At the r²SCAN+rVV10 level, a gain peak (mostly the bend of CH bonded to two C; the lower in wavenumber of 2 such) in the infrared difference spectrum (after less before, reacting groups only, field normal to the surface, 20 cm-1 line width) of the step aniline → NHPh* + H* (aniline dissociates at a bond to H) on bare Cu(111) (0.9 nm² cell) (remark: not checked against measurements; the product may have lower forms) shows an IR intensity gain per cell, expressed as a single line of equal peak height of 1.4 km/mol.
At the ωB97X-D3(BJ) level, gaseous Zr(OiPr)3⁻ (singlet, anion of: triisopropoxozirconium) shows a centre-to-ligand Zr–O distance of 1.964 Å, a smallest angle between two Zr–O bonds at the same Zr atom of 120 degrees and a maximum O-Zr-O angle of 121 degrees.
At the DD-PBE0 level, F-doped amorphous Ga-Zn-O (one F_O, Ga:Zn = 2:1) (at the oxygen site bound to gallium at 1.85 and 1.92 Å and to zinc at 2.20 and 2.24 Å prior to defect formation) (remark: a learned potential made the glass; not checked against measurements; one site in one model; may include the glass's own relaxation; includes a lasting rearrangement of the glass) shows a (+/−) thermodynamic transition level below the conduction band edge of -0.20 eV.
At the ωB97M-V/SMD//B3LYP-D4 level, the second intermediate in the aqueous cleavage of the Si-Si bond of SiH(GeH3)2-SiH3 (a cluster model of SiGe) by HF2⁻ (3 further explicit waters, etchant at 1 mol/L, associative path; at this point: with the bond broken and a new group on the center) shows a Wiberg bond index of the Si–Si bond to the leaving group of 0.06, an intrinsic atomic orbital (IAO) charge on the Si center of 0.74 e, an IAO charge on the leaving Si of -0.23 e and a Wiberg bond index of the newly formed Si–F bond of 0.54.
At the LAK on r²SCAN geometries level, an O atom (bonded to 1 In, 1 Ga and 1 Zn; 3.88 Å from the defect) at interstitial H (charge -1; as a hydroxyl; nearest metals In at 2.5 Å, In at 2.7 Å, Zn at 2.7 Å, In at 2.8 Å and Ga at 3.0 Å) in amorphous In-Ga-Zn oxide (In:Ga:Zn = 2:1:1) (remark: such values missed their lab check; a learned potential made the glass; metals trap two of the electrons, and in HSE06 such forms are almost never as stable as charge +1; includes a lasting rearrangement of the glass) shows a ¹⁷O QCC (C_Q) of 5.15 MHz.
According to r²SCAN+rVV10, the band of the Si-N stretch of NH2 bonded to Hf and Si (mixed with the motion of the slab's own bonds; one mode per cell) at the reacting site after the step N-H* + Hf(NMe2)4 → N-Hf(NMe2)3* + HNMe2 on (0001)-oriented β-Si₃N₄ with 6.0 NH₂ and 6.0 NH surface species per nm² (1.5 nm² per periodic cell) (remark: the product may have lower forms) has a ⟨d⟩ of the stretching bonds of 1.760 Å, an axial component of the bond's Cartesian interatomic force constant of 16.8 eV/Å² and a weight of the assigned motion in the band of 67 %.
According to r2SCAN, an O atom (bonded to 2 In and 2 Ga; 3.72 Å from the defect) at interstitial H (charge -1; as a hydroxyl; nearest metals Ga at 2.5 Å, In at 2.6 Å, In at 2.8 Å, In at 2.9 Å and In at 3.0 Å) in amorphous InGaO_x (In/Ga = 1/1) (remark: such values missed their lab check; a learned potential made the glass; metals trap two of the electrons, and in HSE06 such forms are almost never as stable as charge +1; includes a lasting rearrangement of the glass) has a ¹⁷O QCC (C_Q) of 2.23 MHz and an asymmetry parameter η of the electric field gradient tensor of 0.20.
According to PBE0-D3(BJ)//ωB97X-D3(BJ), gaseous Pd(OH) (name: hydroxopalladium) (remark: not checked against measurements) has a VIE of 8.93 eV, an adiabatic IE of 8.85 eV, an EA_vert of 1.20 eV, an adiabatic EA of 1.23 eV and a vertical detachment energy of the anion of 1.28 eV.
At the transition-state theory on rev-vdW-DF2//r²SCAN+rVV10 level, the reaction HfCl4 → HfCl3* + Cl* at a full inhibitor layer of (dimethylamino)trimethylsilane (bound by SiMe3(NMe2) → SiC5H14N* + ½ H2; 1.9 per nm²), less one molecule per cell, on clean Ru(0001) surface (lateral cell area 1.57 nm², under 10 Pa of gas) (remark: not checked against measurements; the product can fall back, so it assumes a further step that takes 1 s; with estimated vibrations) shows a log₁₀ of the net reaction rate per surface site (s⁻¹) at 150 °C, side reactions ignored of -2.7, a log₁₀ of the net reaction rate per surface site (s⁻¹) at 250 °C, side reactions ignored of -2.1 and a log₁₀ of the net reaction rate per surface site (s⁻¹) at 350 °C, side reactions ignored of -1.7.
According to transition-state theory on HSE06-D3(BJ)//r²SCAN+rVV10, the reaction GaCH3(g) + H* → GaH(CH3)* (insertion in a surface bond) at a surface P atom on H-covered, 2×2-reconstructed GaP(001) surface (every dimer bearing a single H, lateral cell area of 1.18 nm²) (remark: not checked against measurements) has a log10 r (r in s⁻¹ per free site), from the gas phase at 1 Torr and 400 °C of 4.3, a log10 r (r in s⁻¹ per free site), from the gas phase at 1 Torr and 550 °C of 4.0, a log10 r (r in s⁻¹ per free site), from the gas phase at 1 Torr and 700 °C of 3.9, a log10 of the rate constant in s⁻¹ from the adsorbed state at 400 °C of 8.5, a log10 of the rate constant in s⁻¹ from the adsorbed state at 550 °C of 9.3 and a log10 of the rate constant in s⁻¹ from the adsorbed state at 700 °C of 9.8.
At the r²SCAN-D4//ωB97X-D3(BJ) level, the gas-phase dissociative electron attachment e⁻ + Ni(PF3)2 → Ni(PF3) + PF3⁻ (remark: not checked against measurements) shows a 0 K thermochemical limit for the reaction of 2.11 eV.
According to HSE06, C on O's site next to C on O's site in monoclinic HfO2 in P21/c (in its lowest form at each charge) (remark: the supercell may bias an open shell's anisotropy; not checked against measurements) has a ΔE_f (q = +1, E_F = E_VBM) at a hydrostatic volume change ΔV/V_0 = -1.5% of 32 meV, a formation enthalpy change of the defect in charge state +1 with -2% equibiaxial strain in the (001) plane, Fermi energy at the valence-band edge of 87 meV, a formation enthalpy change of the defect in charge state +1 with +2% equibiaxial strain in the (001) plane, Fermi energy at the valence-band edge of -156 meV, a change in defect formation energy at -1% strain under uniaxial stress along [100], charge state +1, Fermi level at the VBM of 40 meV and a change in defect formation energy at +1% strain under uniaxial stress along [100], charge state +1, Fermi level at the VBM of -48 meV.
At the binary-encounter-Bethe (BEB) theory on Hartree-Fock orbitals with an ωB97M-V threshold level, gaseous Rh(Me-amd)(CO) (name: carbonyl(N,N'-dimethylacetamidinato)rhodium) (remark: not checked against measurements; Hartree-Fock's electronic state may differ from DFT's) shows a total ionisation cross section σ_ion for 50 eV electrons of 20.8 Å², a total ionisation cross section σ_ion for 70 eV electrons of 22.4 Å², a total ionisation cross section σ_ion for 100 eV electrons of 22.2 Å², a total ionisation cross section σ_ion for 200 eV electrons of 18.2 Å², a total ionisation cross section σ_ion for 500 eV electrons of 11.0 Å² and a total ionisation cross section σ_ion for 1000 eV electrons of 6.73 Å².
At the LC-ωPBE-D3(BJ)/SMD//B3LYP-D4 level, the aqueous oxidation of the Si-Si bond of Si(GeH3)(SiH3)(OH)-SiH3 (a cluster model of SiGe) by H2O2 (3 further explicit waters, etchant at 1 mol/L, multistep oxidation) (remark: this method missed its lab check) shows a Gibbs free energy of the reactant complex relative to the separated reactants at 25 °C of 17.7 kJ/mol, a ΔG(separated reactants → intermediate adduct) at 25 °C of 84.2 kJ/mol, a Gibbs free energy of TS2 (Si–O bond formation, Si–Si and O–O bond cleavage, 2 H transfers) relative to the separated reactants at 25 °C of 126.4 kJ/mol and a ΔG(separated reactants → product complex) at 25 °C of -490.5 kJ/mol.
At the ωB97X-D3(BJ) level, gaseous SbH2Cl⁻ (doublet, anion of: chlorodihydridoantimony) shows a vibrational wavenumber in the harmonic approximation (mode 1 out of 6, lowest first) of 143 cm-1, a vibrational wavenumber in the harmonic approximation (mode 2 out of 6, lowest first) of 274 cm-1, a vibrational wavenumber in the harmonic approximation (mode 3 out of 6, lowest first) of 348 cm-1, a vibrational wavenumber in the harmonic approximation (mode 4 out of 6, lowest first) of 848 cm-1, a vibrational wavenumber in the harmonic approximation (mode 5 out of 6, lowest first) of 1968 cm-1 and a vibrational wavenumber in the harmonic approximation (mode 6 out of 6, lowest first) of 1971 cm-1.
At the r²SCAN-D4/SMD//B3LYP-D4 level, Si–Si bond cleavage by water in the Si cluster model SiH₂(OH)-SiH₂F in the aqueous phase (associative pathway in pure water, 3 extra explicit H2O) (remark: this method missed its lab check; the change with temperature is unreliable) shows a common logarithm of the transition-state theory (TST) rate per bond per second in pure water at 80 °C of -3.1 and a common logarithm of the transition-state theory (TST) rate per bond per second in pure water at 160 °C of -1.8.